- Sn$_3$Hg$_5$ in P4/mmm: PBEsol E$_{form}$ 0.02 eV per atom
- Ga$_2$Al$_4$AsBi$_5$ in P3m1: GAM E$_{form}$ 0.39 eV per atom
- ZrMgN$_2$ in P3m1: PBEsol E$_{form}$ -1.39 eV per atom
- PtTiSnSe$_6$ in P$\bar{3}$1c: MS-PBEl (remark: doubtful: it includes the strain energy of another functional's geometry) E$_{form}$ -0.55 eV per atom
- MoV$_2$SrO$_8$ in C2/m: PBEsol (remark: doubtful: it relaxed to a cell whose proportions differ from the given one's by over 8%) E$_{form}$ -2.48 eV per atom
- Ni$_9$CoSn$_2$ in P4/mmm: MACE-MPA-0 (machine-learned potential) E$_{form}$ -0.10 eV per atom
- Au$_2$Pt$_3$Ti in Cmmm: PBEsol E$_{form}$ -0.48 eV per atom
- Pd$_2$Ta$_2$GeSi in Pmc2$_1$: vdW-DF3-opt1 E$_{form}$ -0.52 eV per atom
- Sr3AlO4F in I4/mcm: PBEsol E$_{form}$ -3.11 eV per atom
- Pt$_5$Re in P$\bar{6}$2m: r2SCAN-L E$_{form}$ 0.01 eV per atom
- TiVSi in P4/nmm: HSE06 E$_{form}$ -0.78 eV per atom
- Sn$_2$CuV in P4/mmm: LDA (remark: not the ground state; doubtful: it includes the strain energy of another functional's geometry) E$_{form}$ 0.19 eV per atom
- Pb2CdSnTe4 in P2/m: N12 E$_{form}$ -0.26 eV per atom
- Zn$_2$PdY$_3$ in P4/mmm: PBEsol E$_{form}$ -0.54 eV per atom
- MoC in P6$_3$/mmc: HSE06 E$_{form}$ 0.02 eV per atom [expt.: MoC (phase not stated): formation enthalpy = -28.5 kJ/mol (298.15 K)]
- CdZn$_2$CuSc$_3$Si$_2$ in Amm2: PBEsol E$_{form}$ -0.57 eV per atom